Calculations on Sr3TeSe2 (space group P-3m1) with r²SCAN+rVV10 yield a square root of the c-axis mean-square displacement (MSD) of Sr at 298 K of 0.100 angstrom, a Sr RMS displacement ⊥ c at 298 K of 0.099 angstrom, a square root of the c-axis mean-square displacement (MSD) of Te at 298 K of 0.096 angstrom, a Te RMS displacement ⊥ c at 298 K of 0.099 angstrom, a square root of the c-axis mean-square displacement (MSD) of Se at 298 K of 0.099 angstrom and a Se RMS displacement ⊥ c at 298 K of 0.097 angstrom.
Calculations on Al2GeO4 (space group Ama2) with r2SCAN meta-GGA yield a u_rms(O) along a at 298 K of 0.098 angstrom, an rms vibrational amplitude of O in the b direction at 298 K of 0.103 angstrom and a square root of the c-axis mean-square displacement (MSD) of O at 298 K of 0.090 angstrom.
With r2SCAN meta-GGA, we obtain for LaPO4 (space group Cmcm) a u_rms(La) along a at 298 K of 0.085 angstrom, an rms vibrational amplitude of La in the b direction at 298 K of 0.067 angstrom, a square root of the c-axis mean-square displacement (MSD) of La at 298 K of 0.072 angstrom, a u_rms(P) along a at 298 K of 0.080 angstrom, an rms vibrational amplitude of P in the b direction at 298 K of 0.066 angstrom and a square root of the c-axis mean-square displacement (MSD) of P at 298 K of 0.075 angstrom.
With r2SCAN meta-GGA, we obtain for Sc2(HPO3)3 (space group P63/m) a square root of the c-axis mean-square displacement (MSD) of O at 298 K of 0.125 angstrom and an O RMS displacement ⊥ c at 298 K of 0.153 angstrom.